Simulation summary

Q: What does hybrid DFT (HSE06) give for an yttrium-on-hafnium substitution next to a silicon-on-hafnium substitution in monoclinic hafnium oxide (remark: some electrons of Si_Hf–Y_Hf(-2) may be the host's own)?
A: The E$_{bind}$ (positive if bound) for $\mathrm{Si_{Hf}}$′ + $\mathrm{Y_{Hf}}$′ -> ($\mathrm{Si_{Hf}}$–$\mathrm{Y_{Hf}}$)′′ is 0.08 eV.